Within r²SCAN, Ir5RuV6 [Cmmm, #65] (remark: metallic, and in good metals electrons carry most of the heat) is found to have a B/G of 2.35, a longitudinal elastic wave velocity (vl) of 5.53 km s⁻¹, a shear-wave speed cs of 2.88 km s⁻¹, an average speed of sound of 3.23 km s⁻¹, a T_Debye of 401 K and a minimum phonon thermal conductivity of 1.1 W m⁻¹ K⁻¹.
K2RbCs3F6 [C2/m, #12] was studied in r²SCAN, where its CBM effective mass equals 0.46 m_0.
In2Mg9Ba [I4_1/amd, #141] was studied in r²SCAN, where its σ_abs/V for a small spherical nanoparticle in water at λ = 400–700 nm equals 10 μm²/μm³ and its σ_abs/V for a small spherical nanoparticle in water at λ = 700–1350 nm equals 2.7 μm²/μm³.
Within r²SCAN, GaIn3Mg12 [P4/mmm, #123] is found to have a spectral extent of optical hyperbolicity of 0.00 eV and a mean imaginary dielectric constant ε₂ due to interband transitions at wavelengths of 800 to 2500 nm of 43.
C16H12F2N2O [P-1] was studied in r2SCAN+rVV10 shifted to the HSE06 gap, where its static index of refraction (electronic only) equals 1.83, its high-frequency relative permittivity equals 3.33, its refractive index at a wavelength of 589 nm equals 1.90, its long-wavelength Δn equals 0.277, its birefringence (λ = 589 nm) equals 0.353 and its νd equals 12.
Within r²SCAN, PtNaRbS2 [Cmc2_1, #36] is found to have an average QTAIM charge of Rb of 0.78 e, an average QTAIM charge of Na of 0.86 e, an average QTAIM charge of Pt of 0.04 e and an average QTAIM charge of S of -0.84 e.
MnCaBr4 [C2/m, #12] was studied in r2SCAN+U+rVV10, where its Mn quadrupolar coupling magnitude equals 8.09 MHz and its frequency of the uppermost Mn NQR line equals 2.29 MHz.
Within r2SCAN+rVV10, NbTl3Se2S2 [Fmm2, #42] is found to have a Vzz at the Nb nucleus of -0.35 ×10²¹ V/m², an EFG asymmetry parameter η at the Nb site of 0.36, a Nb quadrupolar coupling magnitude of 2.73 MHz, a frequency of the uppermost Nb NQR line of 0.450 MHz, a Vzz at the Se nucleus of -3.91 ×10²¹ V/m² and an EFG asymmetry parameter η at the Se site of 0.34.
NiBr2F8 [P-1, #2] was studied in r2SCAN+rVV10 shifted to the HSE06 gap, where its E_onset (direct absorption, α = 1/μm) equals 4.76 eV, its computed blueshift of the absorption onset from the bandgap equals 0.26 eV, its E_onset (direct absorption, α = 10/μm) equals 4.91 eV, its α_direct at λ = 589 nm equals 0.00 per μm and its η_max of an ideal 0.5 μm thick solar cell (direct transitions only) equals 0.0 %.
PH4I [P4/nmm] was studied in r2SCAN+rVV10, where its hole effective mass mh* in the (001) plane equals 1.9 m_0 and its mh* (∥ c) equals 1.8 m_0.
RbTlMnBr6 [P-31c] was studied in r2SCAN+U+rVV10, where its E_form equals -0.96 eV per atom.
Within r²SCAN, CuAuSe4 [P21/m] is found to have a CBM effective mass of 0.35 m_0.
TlCu5V3O13 [P-1] was studied in r²SCAN, where its density of states effective mass for electrons equals 9.9 m_0, its conduction-band effective DOS at 300 K equals 7.8e+20 cm^-3, its energy of the next same-spin conduction band above the lowest conduction band equals 0.04 eV, its hole effective mass mh* equals 15 m_0, its hole DOS effective mass equals 8.0 m_0 and its effective density of states for holes at T = 300 K equals 5.7e+20 cm^-3.
AlRhLa [Pbcm, #57] was studied in r²SCAN, where its computed band gap Eg equals 0.00 eV.
ZrY3K3Se8 [R-3m, #166] was studied in r2SCAN+rVV10, where its E_form equals -1.95 eV per atom.
C2H8N2O3 [Pna21] was studied in r2SCAN+rVV10, where its computed smallest direct gap equals 4.16 eV.